Calculated properties

r2SCAN meta-GGA gives Ag$_7$Ga (No. 225) an E$_f$ of 0.00 eV per atom.
r2SCAN meta-GGA predicts that SrIr$_4$In$_8$ (No. 139) has a density of states at the Fermi level with spin-orbit coupling of 0.57 per eV per atom.
r2SCAN meta-GGA gives CaH3Pt (C2/c, no. 15) an atomisation energy per atom including spin-orbit effects of 3.49 eV per atom.
r2SCAN+rVV10 predicts that YAlSe$_3$ (No. 6) has a minimum aluminum–selenium bond distance d$_{min}$ of 2.32 angstrom and a minimum yttrium–selenium bond distance d$_{min}$ of 2.79 angstrom.